Simulation summary

Within HSE06-D3(BJ)//r2SCAN+rVV10, a neutral Mg atom on Al's site in clean AlSb(110) surface (1.61 nm² surface cell) (remark: r2SCAN+rVV10 missed its lab check; its electronic state is in doubt) is found to have a segregation energy from the sixth atomic layer to the top atomic layer (negative if favourable) of -0.66 eV, a segregation energy from the sixth atomic layer to the second atomic layer (negative if favourable) of -0.13 eV, a segregation energy from the sixth atomic layer to the third atomic layer (negative if favourable) of -0.05 eV and a segregation energy from the sixth atomic layer to the fourth atomic layer (negative if favourable) of -0.02 eV.
Within RPBE//r2SCAN+rVV10, a neutral Al atom on Ga's site in bare GaAs (110) slab subjected to +3.0% in-plane strain (1.44 nm² surface cell) (remark: r2SCAN+rVV10 missed its lab check) is found to have a segregation energy from the sixth atomic layer to the top atomic layer (negative if favourable) of 0.25 eV, a segregation energy from the sixth atomic layer to the second atomic layer (negative if favourable) of -0.03 eV, a segregation energy from the sixth atomic layer to the third atomic layer (negative if favourable) of 0.00 eV and a segregation energy from the sixth atomic layer to the fourth atomic layer (negative if favourable) of 0.00 eV.
Within HSE06-D3(BJ)//r2SCAN+rVV10, a neutral Si atom on In's site in clean InAs(110) surface (1.57 nm² surface cell) (remark: r2SCAN+rVV10 missed its lab check; its electronic state is in doubt; may include the trapping of the dopant's carrier) is found to have a segregation energy from the sixth atomic layer to the top atomic layer (negative if favourable) of -0.64 eV, a segregation energy from the sixth atomic layer to the second atomic layer (negative if favourable) of -0.39 eV, a segregation energy from the sixth atomic layer to the third atomic layer (negative if favourable) of -0.18 eV and a segregation energy from the sixth atomic layer to the fourth atomic layer (negative if favourable) of -0.04 eV.
Within rev-vdW-DF2//r2SCAN+rVV10, a neutral N atom on P's site in clean InP(110) (1.47 nm² cell) (remark: r2SCAN+rVV10 missed its lab check) is found to have a segregation energy from the sixth atomic layer to the top atomic layer (negative if favourable) of 0.11 eV, a segregation energy from the sixth atomic layer to the second atomic layer (negative if favourable) of -0.15 eV, a segregation energy from the sixth atomic layer to the third atomic layer (negative if favourable) of 0.08 eV and a segregation energy from the sixth atomic layer to the fourth atomic layer (negative if favourable) of -0.02 eV.
A neutral Be atom on In's site in clean InN(10-10) surface (1.61 nm² surface cell) was studied in rev-vdW-DF2//r2SCAN+rVV10 (remark: r2SCAN+rVV10 missed its lab check; may include the trapping of the dopant's carrier), where its segregation energy from the sixth atomic layer to the top atomic layer (negative if favourable) equals -1.48 eV, its segregation energy from the sixth atomic layer to the second atomic layer (negative if favourable) equals -0.53 eV, its segregation energy from the sixth atomic layer to the third atomic layer (negative if favourable) equals -0.23 eV and its segregation energy from the sixth atomic layer to the fourth atomic layer (negative if favourable) equals 0.00 eV.
A neutral S atom on Sb's site in clean InSb(110) surface (1.80 nm² surface cell) was studied in rev-vdW-DF2//r2SCAN+rVV10 (remark: r2SCAN+rVV10 missed its lab check), where its segregation energy from the sixth atomic layer to the top atomic layer (negative if favourable) equals -0.38 eV, its segregation energy from the sixth atomic layer to the second atomic layer (negative if favourable) equals -0.12 eV, its segregation energy from the sixth atomic layer to the third atomic layer (negative if favourable) equals 0.04 eV and its segregation energy from the sixth atomic layer to the fourth atomic layer (negative if favourable) equals -0.05 eV.
Within r2SCAN+rVV10, a neutral Cd atom on In's site in clean InP(001)-2×4 with mixed dimers (2.77 nm² cell) (remark: this method missed its lab check) is found to have a segregation energy from the sixth atomic layer to the top atomic layer (negative if favourable) of -0.40 eV, a segregation energy from the sixth atomic layer to the second atomic layer (a fourfold site next to one cation) (negative if favourable) of -0.15 eV, a segregation energy from the sixth atomic layer to the second atomic layer (a fourfold site next to two cations) (negative if favourable) of -0.30 eV, a segregation energy from the sixth atomic layer to the second atomic layer (a threefold site next to one cation) (negative if favourable) of -0.54 eV and a segregation energy from the sixth atomic layer to the fourth atomic layer (negative if favourable) of -0.23 eV.
A neutral Ge atom on Ga's site in clean GaSb(110) surface (1.58 nm² surface cell) was studied in r2SCAN+rVV10 (remark: this method missed its lab check), where its segregation energy from the sixth atomic layer to the top atomic layer (negative if favourable) equals -0.65 eV, its segregation energy from the sixth atomic layer to the second atomic layer (negative if favourable) equals -0.19 eV, its segregation energy from the sixth atomic layer to the third atomic layer (negative if favourable) equals -0.17 eV and its segregation energy from the sixth atomic layer to the fourth atomic layer (negative if favourable) equals -0.01 eV.
Within r2SCAN+rVV10, a neutral Bi atom on P's site in clean InP(110) surface (1.47 nm² surface cell) (remark: this method missed its lab check) is found to have a segregation energy from the sixth atomic layer to the top atomic layer (negative if favourable) of -1.11 eV, a segregation energy from the sixth atomic layer to the second atomic layer (negative if favourable) of -0.16 eV, a segregation energy from the sixth atomic layer to the third atomic layer (negative if favourable) of -0.17 eV and a segregation energy from the sixth atomic layer to the fourth atomic layer (negative if favourable) of -0.03 eV.